According to r2SCAN, an O atom (bonded to 3 In and 1 Zn at 2.07 to 2.18 Å) in amorphous InGaZnO4 (a-InGaZnO4) (quenched structure 2, no defects) (remark: such values missed their lab check; a learned potential made the glass) has a nuclear quadrupole coupling constant C_Q of ¹⁷O of 2.10 MHz and a quadrupole asymmetry parameter η of 0.38.
According to r2SCAN, an O atom (bonded to 3 In and 1 Zn; 3.09 Å from the defect) at an O vacancy (charge +2; the missing O was bonded to 2 In and 2 Ga; nearest metals Ga at 2.3 Å, In at 2.3 Å, Ga at 2.6 Å, In at 2.6 Å and In at 3.4 Å) in amorphous In-Ga-Zn-O (In:Ga:Zn = 4:2:3) (remark: such values missed their lab check; a learned potential made the glass) has a nuclear quadrupole coupling constant C_Q of ¹⁷O of 1.53 MHz and a quadrupole asymmetry parameter η of 0.20.
At the LAK on r2SCAN geometries level, an O atom (bonded to 3 In and 1 Ga; 2.75 Å from the defect) at an O vacancy holding two H (charge 0; as two H on metals; the missing O was bonded to 2 In, 1 Ga and 1 Zn; nearest metals In at 2.1 Å, In at 2.1 Å, Ga at 2.3 Å, Zn at 2.8 Å and Ga at 3.3 Å) in amorphous In-Ga-Zn-O (In:Ga:Zn = 3:1:2) (remark: such values missed their lab check; a learned potential made the glass; includes a lasting rearrangement of the glass) shows a nuclear quadrupole coupling constant C_Q of ¹⁷O of -2.95 MHz.
At the HSE06 on r2SCAN geometries level, an O atom (bonded to 2 Ga and 1 Zn; 3.26 Å from the defect) at an O vacancy holding one H (charge +1; as H on metal; the missing O was bonded to 2 Ga and 1 Zn; nearest metals Ga at 1.9 Å, Zn at 1.9 Å, Ga at 2.4 Å, Ga at 3.7 Å and Zn at 3.9 Å) in amorphous In-Ga-Zn-O (In:Ga:Zn = 1:3:2) (remark: such values missed their lab check; a learned potential made the glass) shows a nuclear quadrupole coupling constant C_Q of ¹⁷O of 5.48 MHz.
According to r2SCAN, an O atom (bonded to 4 In; 2.83 Å from the defect) at an O vacancy holding one H (charge +1; as H on metal; the missing O was bonded to 3 In; nearest metals In at 2.1 Å, In at 2.3 Å, In at 3.1 Å, In at 3.7 Å and In at 3.9 Å) in amorphous In2O3 (a-In2O3) (remark: such values missed their lab check; a learned potential made the glass; includes a lasting rearrangement of the glass) has a nuclear quadrupole coupling constant C_Q of ¹⁷O of -2.05 MHz and a quadrupole asymmetry parameter η of 0.13.
According to r2SCAN, an O atom (bonded to 3 In; 3.70 Å from the defect) at an O vacancy (charge 0; the missing O was bonded to 1 In and 2 Ga; nearest metals Ga at 2.0 Å, In at 2.0 Å, Ga at 2.7 Å, Ga at 3.2 Å and In at 3.5 Å) in amorphous In-Ga-O with In:Ga = 3:1 (remark: such values missed their lab check; a learned potential made the glass) has a nuclear quadrupole coupling constant C_Q of ¹⁷O of 5.87 MHz and a quadrupole asymmetry parameter η of 0.42.
According to LAK on r2SCAN geometries, an O atom (bonded to 1 In, 2 Ga and 1 Zn; to 1 In, 1 Ga and 1 Zn without the defect; 3.81 Å from the defect) at interstitial H (charge +1; as a hydroxyl; nearest metals Ga at 2.3 Å, Ga at 2.3 Å, Zn at 2.4 Å, Zn at 2.5 Å and In at 2.6 Å) in amorphous In-Ga-Zn-O (In:Ga:Zn = 2:2:1) (remark: such values missed their lab check; a learned potential made the glass; includes a lasting rearrangement of the glass) has a nuclear quadrupole coupling constant C_Q of ¹⁷O of -3.05 MHz.
At the LAK on r2SCAN geometries level, an O atom (bonded to 2 In and 1 Zn; to 3 In and 1 Zn without the defect; 2.76 Å from the defect) at an O vacancy (charge +2; the missing O was bonded to 3 In; nearest metals In at 2.3 Å, In at 2.6 Å, In at 2.6 Å, Zn at 2.9 Å and In at 2.9 Å) in amorphous In-Ga-Zn oxide (In:Ga:Zn = 5:1:3) (remark: such values missed their lab check; a learned potential made the glass) shows a nuclear quadrupole coupling constant C_Q of ¹⁷O of 3.80 MHz.
At the LAK on r2SCAN geometries level, an O atom (bonded to 1 In and 3 Zn; 3.20 Å from the defect) at an O vacancy (charge 0; the missing O was bonded to 2 In and 3 Zn; nearest metals Zn at 1.7 Å, In at 2.0 Å, Zn at 2.2 Å, Zn at 2.6 Å and In at 2.6 Å) in amorphous In-Zn-O with In:Zn = 1:1 (remark: such values missed their lab check; a learned potential made the glass) shows a nuclear quadrupole coupling constant C_Q of ¹⁷O of -1.72 MHz.
According to HSE06 on r2SCAN geometries, an O atom (bonded to 1 In, 1 Ga and 1 Zn; 3.21 Å from the defect) at an O vacancy holding one H (charge -1; as H on metal; the missing O was bonded to 2 In and 1 Zn; nearest metals In at 2.0 Å, Zn at 2.3 Å, In at 2.5 Å, Ga at 2.8 Å and Ga at 3.4 Å) in amorphous In-Ga-Zn-O (In:Ga:Zn = 3:2:1) (remark: such values missed their lab check; a learned potential made the glass; it may ionize in a larger cell; metals trap two of the electrons, and in HSE06 such forms are almost never as stable as charge +1) has a nuclear quadrupole coupling constant C_Q of ¹⁷O of -5.55 MHz.
According to LAK on r2SCAN geometries, an O atom (of a hydroxyl; neighbours Ga at 1.94 Å (which has 4 O), Zn at 2.06 Å (4 O), In at 2.57 Å (6 O); H at 0.970 Å; 0.97 Å from the defect) at interstitial H (charge -1; as a hydroxyl; nearest metals Ga at 2.5 Å, Zn at 2.7 Å, In at 2.8 Å, Ga at 3.4 Å and Zn at 3.6 Å) in amorphous In-Ga-Zn-O (In:Ga:Zn = 1:1:4) (remark: such values missed their lab check; a learned potential made the glass; metals trap two of the electrons, and in HSE06 such forms are almost never as stable as charge +1; includes a lasting rearrangement of the glass) has a nuclear quadrupole coupling constant C_Q of ¹⁷O of -6.39 MHz and a quadrupole asymmetry parameter η of 0.26.
At the LAK on r2SCAN geometries level, an O atom (bonded to 1 In and 3 Ga; 3.61 Å from the defect) at interstitial H (charge -1; as a hydroxyl; nearest metals In at 2.4 Å, In at 2.5 Å, Ga at 2.8 Å, In at 2.9 Å and In at 3.0 Å) in amorphous In-Ga oxide (In:Ga = 1:1) (remark: such values missed their lab check; a learned potential made the glass; it may ionize in a larger cell; metals trap two of the electrons, and in HSE06 such forms are almost never as stable as charge +1; includes a lasting rearrangement of the glass) shows a nuclear quadrupole coupling constant C_Q of ¹⁷O of -2.75 MHz.